Calculated properties

| formula | system | method | remark | result |
|---|---|---|---|---|
| Si–N bond cleavage in water of the SiON model cluster Si(OSiH3)(NH2)2–NHSiH3 by OH⁻ accompanied by N(CH3)4⁺ | 3 more waters included explicitly, 1 mol dm⁻³ etchant with its components already associated, proceeds associatively | r2SCAN-D4/SMD//B3LYP-D4 | this method missed its lab check | Gibbs energy of the product complex relative to the separated reactants (25 °C) -26.1 kJ/mol |
| magnesium oxide MgO | Mg monovacancy neighboring Sc incorporated on the Mg sublattice, energetically preferred configuration in each charge state | HSE06 | the supercell may bias an open shell's anisotropy; not checked against measurements | slope of the formation energy with tensile biaxial strain in the (001) plane (charge 0, minimum over orientations) -95 meV/%; slope of the formation energy with tensile biaxial strain in the (001) plane (charge 0, maximum over orientations) -51 meV/%; slope of the formation energy with tensile strain under uniaxial stress along [110] (charge 0, minimum over orientations) -45 meV/%; slope of the formation energy with tensile strain under uniaxial stress along [110] (charge 0, maximum over orientations) -24 meV/% |